Calculated properties

We ran r2SCAN meta-GGA on NaTa3N5 [Cmcm] and found that its enthalpy of formation is -1.18 eV per atom. We ran r2SCAN meta-GGA on interstitial N in YZr2N3 [I4/mmm] and found that its E_b of one added N atom is -1.56 eV, its V(host + one N atom) − V(host) is 10.4 Å³ and its difference in total cell magnetic moment (with minus without one interstitial N atom) is 0.00 μ_B. We ran r2SCAN meta-GGA on Ho2Nb3Si4 [P21/c] and found that its density is 7.46 g cm⁻³, its decomposition energy ΔE_d (compound minus competing phases) is -81 meV/atom and its DOS at E_F is 0.45 per eV per atom. When CrTe5 [P2/m] is calculated with r2SCAN+rVV10, the volume per atom is 29.3 Å^3/atom. We ran r2SCAN+rVV10 on orthorhombic BiSbSe3 [Pnma] and found that its enthalpy of formation is -0.35 eV per atom. We ran r2SCAN meta-GGA on Na2Pd3Tl [R-3m] and found that its density is 8.05 g cm⁻³, its decomposition energy ΔE_d (compound minus competing phases) is -49 meV/atom, its cohesive energy per atom is 3.03 eV per atom and its DOS at E_F is 0.34 per eV per atom. When ScCoPO [P4/nmm] is calculated with r2SCAN meta-GGA, the K_0 is 127 GPa. We ran r2SCAN+rVV10 on V8N [P42/mnm] and found that its volume per atom is 12.3 Å^3/atom.